Computed values

r²SCAN+rVV10 gives LaCuTeS [R-3m] an electron effective mass of 0.32 mₑ. r²SCAN+rVV10 gives C5H7Cl3N2O [P21/c] an electron effective mass of 4.40 mₑ. r2SCAN predicts that AgNbMoO6 [P-31c] has an electron effective mass of 1.80 mₑ. r2SCAN predicts that Sr6BiAl(BO3)6 [R-3] has an electron effective mass of 5.50 mₑ.